Computed values

| formula | symmetry | functional | elastic Debye temperature θ<sub>D</sub> [K] |
|---|---|---|---|
| monoclinic HfTa<sub>2</sub>Nb<sub>2</sub>C<sub>5</sub> | C2/m | PBEsol | 644.0 |
| orthorhombic HfMoN<sub>2</sub> | Pnma | PBEsol | 579.1 |
| monoclinic CdGa<sub>2</sub>GeO<sub>6</sub> | C2/c | PBEsol | 371.0 |
| tetragonal La<sub>2</sub>Y<sub>2</sub>Sb<sub>3</sub>Bi | I4/mmm | MACE-MPA-0 (machine-learned potential) | 226.6 |
| Ga5N3S3 | Pmm2 | PET-OMAD-S (machine-learned potential) | 479.2 |
| monoclinic GaAl<sub>2</sub>P<sub>3</sub> | Cc | GFN1-xTB (tight binding) | 434.6 |
| hexagonal BaSr<sub>3</sub>S<sub>4</sub> | P6<sub>3</sub>/mmc | MACE-MPA-0 (machine-learned potential) | 278.7 |
| monoclinic Ba<sub>2</sub>InSe<sub>4</sub> | P2<sub>1</sub>/m | PET-OMAD-S (machine-learned potential) | 175.2 |
| monoclinic Nb<sub>3</sub>WNi<sub>4</sub>Ge<sub>4</sub> | Pm | SevenNet-0 (machine-learned potential) | 287.9 |
| cubic K<sub>2</sub>TaNbO<sub>6</sub> | Fm-3m | vdW-DF-cx | 647.7 |
| monoclinic Ca<sub>4</sub>SnGeTe<sub>6</sub> | C2/m | PBE0 | 241.7 |
| monoclinic Sn<sub>2</sub>GeSe<sub>4</sub> | C2/m | PET-OMAD-S (machine-learned potential) | 208.5 |
| orthorhombic CrRh<sub>2</sub> | Cmcm | PBEsol | 526.8 |
| orthorhombic MoPd<sub>2</sub>Ge<sub>3</sub> | Pmc2<sub>1</sub> | PBEsol | 384.4 |
| monoclinic Y<sub>6</sub>SbTe<sub>3</sub>S<sub>2</sub> | C2/m | PBEsol | 287.5 |
| SrPbAl₂O₆ | No. 225 | r²SCAN | 522.6 |
| V12Cr2FeRu | I4/mmm | PET-OMat-S (machine-learned potential) | 390.9 |
| monoclinic Ba<sub>2</sub>BiNbO<sub>6</sub> | C2/m | PBEsol | 330.5 |
| Pd2Co2Ni2Si3 | Amm2 | SevenNet-0 (machine-learned potential) | 369.9 |
| Ti2MoIr3Si3 | Amm2 | PET-OMat-S (machine-learned potential) | 394.3 |
| orthorhombic BaSr<sub>2</sub>Pd<sub>2</sub> | Cmc2<sub>1</sub> | PBEsol | 152.1 |
| tetragonal CdBeHg<sub>2</sub>Te<sub>4</sub> | I-42m | PET-MAD-S 1.6 (machine-learned potential) | 171.2 |
| MgRuO4 | P2/c | PBEsol | 559.9 |
| monoclinic Cs<sub>2</sub>TaF<sub>2</sub>Br<sub>4</sub> | C2/m | PBEsol | 109.2 |
| monoclinic CaCuAu<sub>3</sub>Al<sub>8</sub> | C2/m | MACE-MPA-0 (machine-learned potential) | 302.2 |
| cubic Zr<sub>3</sub>GeO<sub>8</sub> | P-43m | rigid-ion Morse (force field) | 580.6 |
| orthorhombic NiAu<sub>2</sub>CuSn<sub>2</sub> | Immm | PBEsol | 217.2 |
| TaPt4 | I4/m | PBEsol | 303.6 |
| monoclinic CaLaPdCu | Pm | r²SCAN | 208.1 |
| Cd3ZnS3Te | R3m | PBEsol | 215.3 |
| Ag2HgSiSe3Te | Cm | PBEsol | 169.9 |
| RuBi2 | Pnnm | r²SCAN | 265.0 |